Computed values

crystal  space group  system  expt.  method  remark  result
Al9Co2Y3  C2/m  neutral Co antisite on the Y site (CoY) (17-fold site), 28-atom cell, from the pure elements  -  TM  doubtful: it includes the strain energy of another functional's geometry  energy of formation 3.37 eV
TiRh3  Pm-3m  Ag substituting for Rh, 1 in 24  -  PBEsol  -  substitution energy E_sub 1.03 eV
AuIn8 (110) surface  I4/mmm  13.9 Å film  -  PBEsol  -  average distance from each atom to its closest neighbor 3.150 Å; slab thickness d between the centres of the outermost atoms 11.55 Å; minimum distance between any two atoms 3.126 Å
CN2Nb3  R32  Hf atom occupying a Nb lattice site (HfNb) (site 1 of 2), 1 in 24  -  r²SCAN  doubtful  substitution energy E_sub -0.79 eV
InAlN2  Pmm2  Sc substituting for In (site 1 of 2), 1 in 12  Al0.5In0.5N (alloy, wurtzite, P63mc): optical gap 2.56 eV (film, sputtered on sapphire, degenerate n-type 10^20-10^21 cm-3, Burstein-Moss shifted)  GW (G0W0 from PBEsol)  -  calculated max. energy gap near EF 1.864 eV; calculated energy gap between occupied and unoccupied states 1.864 eV
Cd2Zn3S2Se3  R3m  -  -  HSE06  -  calculated VBM–CBM gap 1.74 eV
AlTa10Zn  C2/m  -  -  PET-OMat-S (machine-learned potential)  -  V/N 17.7 Å3/atom
Ti2VC2  C2/m  (001) surface, 5.5 Å film  -  PBEsol  -  work function Φ 3.08 eV
SeV2  P4/nmm  -  -  MS-PBEl  -  DOS near EF (about ±0.4 eV) 0.760 states/eV per atom
LaFeRuGe2  I-4m2  neutral Ge vacancy, 25-atom cell  -  r²SCAN  -  average nearest-neighbor outward relaxation at the defect site -0.356 Å; largest atomic shift in the host crystal 0.699 Å
Ti4MnIr  P4/mmm  Ag substituting for Ir, 1 in 4  -  r²SCAN  -  DOS near EF (about ±0.4 eV) 1.046 states/eV per atom; degree of spin polarisation around EF -25.33 %; highest spin magnetic moment among all atomic sites 1.910 Bohr magnetons
Sc5CuS8  F-43m  -  -  r2SCAN0  -  calculated max. energy gap near EF 2.995 eV; calculated energy gap between occupied and unoccupied states 2.995 eV
AlAu3Y2Zn4  P-4m2  -  -  HSEsol  -  DOS near EF (about ±0.4 eV) 0.391 states/eV per atom
Ag3Au2La3 (10-10) surface  P-62m  12.9 Å film  -  PBEsol  -  work function Φ 3.10 eV
LiCa2AgCl6  R3  neutral Ag interstitial, 30-atom cell  -  HSE06  doubtful  net μ_spin per cell 0.500 Bohr magnetons; highest spin magnetic moment among all atomic sites 0.150 Bohr magnetons
N3O2Zr8 (110) surface  C2/m  16.5 Å film  -  WC  -  DOS near EF (about ±0.2 eV) 0.622 states/eV per atom
PbSe2Sn (001) surface  Cmmm  15.1 Å film  -  HSE06  -  ionisation energy 4.26 eV
Mo3S3Te5W  Pm  -  -  HSE06  doubtful: it includes the strain energy of another functional's geometry  ΔEf -0.49 eV per atom
Ge4Mg7Pb  C2/m  close pair  -  r²SCAN  -  shortest Pb–Pb distance 3.081 Å
F14Sr4Zn3  P-62m  Cl atom occupying a F lattice site (ClF) (site 4 of 4), 1 in 28  -  HSE06  -  calculated max. energy gap near EF 6.922 eV; calculated energy gap between occupied and unoccupied states 6.922 eV
Zn2SiO4  I-42m  -  Zn2SiO4 (R-3): formation enthalpy -1636.7 kJ/mol (298 K)  SCAN  doubtful: it includes the strain energy of another functional's geometry  ΔEf -2.27 eV per atom
manganese telluride  F-43m  -  -  revTPSS  -  magnetic moment per atom 2.50 μB/atom
anticotunnite lithium oxide  -  Cr atom occupying a Li lattice site (CrLi) (3-fold site), 1 in 32  undoped Li2O (Fm-3m): band gap 8.0 eV (single crystal)  LDA  doubtful  calculated max. energy gap near EF 2.741 eV
Pt3Rh5  P4/mmm  -  -  r²SCAN  -  a-axis lattice constant 2.724 Å; lattice parameter c 15.42 Å; crystal density 15.96 g cm⁻³; average distance from each atom to its closest neighbor 2.688 Å; minimum distance between any two atoms 2.652 Å